{"formula": "amorphous HfO2 with 6.7 OH/nm²", "case": "(dimethylamino)dimethyl(octyl)silane adsorbed, simulation cell cross-section 2.39 nm²", "xc": "transition-state theory on ωB97M-V//r2SCAN+rVV10", "remark": "not checked against measurements; includes a rearrangement of the surface; one patch of a glass that a learned potential made", "Arrhenius activation energy of molecular desorption at 250 °C [eV]": 1.81, "log10 of the rate coefficient for molecular desorption in s⁻¹ at 150 °C": -1.3, "log10 of the rate coefficient for molecular desorption in s⁻¹ at 250 °C": 2.9, "log10 of the rate coefficient for molecular desorption in s⁻¹ at 350 °C": 5.7, "log10 of the rate coefficient for molecular desorption in s⁻¹ at 450 °C": 7.6}
{"formula": "W(110), with half a layer of O in threefold hollows (2×1)", "case": "reaction Hf(NMe2)4 → C8H23HfN4* + H* (by C-H scission, on the surface's metal atoms; Hf(NMe2)4 = tetrakis(dimethylamido)hafnium) at a full inhibitor layer of butanethiol (bound by BuSH → C4H9S* + ½ H2; 5.3 per nm²), 1.70 nm² cell", "xc": "optB88-vdW//r2SCAN+rVV10", "remark": "not checked against measurements; from a constrained structure, not a true saddle", "ΔETS (vs. separated reactants) [eV]": 3.10, "activation barrier from the adsorbed state [eV]": 3.93, "inhibitor-induced shift in transition-state energy (inhibited minus uninhibited surface, each at its best site) [eV]": 5.27}
{"formula": "bare TiN(100)", "case": "reaction ZrCp(NMe2)3 → Zr(C5H5)(NMe2)2* + NMe2* (ZrCp(NMe2)3 = (cyclopentadienyl)tris(dimethylamido)zirconium) at a full inhibitor layer of aniline (bound by aniline → C6H6N* + ½ H2; 4.5 per nm²), less one molecule per cell,, 1.78 nm² cell, gas at 10 Pa", "xc": "transition-state theory on rev-vdW-DF2//r2SCAN+rVV10", "remark": "not checked against measurements; with estimated vibrations", "lg(r_net / s⁻¹) per site, competing pathways excluded, T = 150 °C": -23.4, "lg(r_net / s⁻¹) per site, competing pathways excluded, T = 250 °C": -20.3, "lg(r_net / s⁻¹) per site, competing pathways excluded, T = 350 °C": -18.1}
{"formula": "alpha-cristobalite SiO2(101) with 4.9 surface Si-H sites/nm²", "case": "reaction Si-H* + RuO4 → Si-(RuO4·H)*, 1.63 nm² surface unit cell, gas-phase pressure of 10 Pa", "xc": "transition-state theory on rev-vdW-DF2//r2SCAN+rVV10", "remark": "this method missed its lab check on sticking probabilities; a lower, reacted state exists", "Arrhenius Ea of the reaction from the adsorbed state at 250 °C [eV]": 0.34, "lg(k/s⁻¹) for the reaction starting from the adsorbed state, 250 °C": 8.7, "log10 of the backward rate constant (s⁻¹) at 250 °C": -13.7, "log10 of the reactive uptake coefficient at 250 °C": -5.1}
{"formula": "bare copper(111)", "case": "reaction Co(CO)3(NO) → Co(CO)2(NO)* + CO* at a full inhibitor layer of aniline (bound by aniline → C6H6N* + ½ H2; 5.4 per nm²), simulation cell cross-section 1.48 nm²", "xc": "optB88-vdW//r2SCAN+rVV10", "remark": "not checked against measurements; a surface atom is drawn up, over an unknown barrier", "ΔE_rxn (separated reactants → adsorbed products) [eV]": 1.71}
{"formula": "bare Ru(0001)", "case": "reaction SiC4H10* + SiC4H9* + H* → Si2C4H11* + C4H9* at a full inhibitor layer of butylsilane (bound by SiH3(nBu) → SiC4H10* + H2; 6.3 per nm²), 1.57 nm² cell", "xc": "transition-state theory on r2SCAN+rVV10", "remark": "this method missed its lab check on layers' densities and losses; the product can fall back, so it assumes a further step that takes 1 s; the products may lie far above their lowest places; with estimated vibrations", "lg(r_net / s⁻¹) per site, competing pathways excluded, T = 150 °C": -23.9, "lg(r_net / s⁻¹) per site, competing pathways excluded, T = 250 °C": -19.3, "lg(r_net / s⁻¹) per site, competing pathways excluded, T = 350 °C": -16.2, "lg(r_net / s⁻¹) per site, competing pathways excluded, T = 450 °C": -14.0}
{"formula": "amorphous Al2O3 with 7.2 OH/nm²", "case": "reaction O-H* + MoO2Cl2 → O-MoO2Cl* + HCl at a full inhibitor layer of octylphosphonic acid (bound by OctPO3H2 → OctPO3H2*; 4.5 per nm²), less one molecule per cell,, simulation cell cross-section 1.11 nm²", "xc": "HSE06-D3(BJ)//r2SCAN+rVV10", "remark": "not checked against measurements; one patch of a glass that a learned potential made; the reference layer relaxed to a lower form; the slab has a lower form", "E(separated products) − E(separated reactants) [eV]": 0.22}
{"formula": "OH-terminated disordered RuO2 layer on Ru(0001) at 3.8 OH/nm², modelling native ruthenium oxide", "case": "reaction [C4H9S]* + Ru(EtCp)2 → EtCp* + [C4H9S]Ru(EtCp) (Ru(EtCp)2 = bis(ethylcyclopentadienyl)ruthenium) at a full inhibitor layer of butanethiol (bound by BuSH + OH* → C4H9S* + H2O; 3.8 per nm²), less one molecule per cell,, 1.57 nm² surface unit cell, gas-phase pressure of 10 Pa", "xc": "transition-state theory on r2SCAN+rVV10", "remark": "not checked against measurements; from a constrained structure, not a true saddle; its electronic state is in doubt; one patch of a glass that a learned potential made; the reference layer relaxed to a lower form; with estimated vibrations", "log10 of the reactive uptake coefficient at 250 °C": -30.5}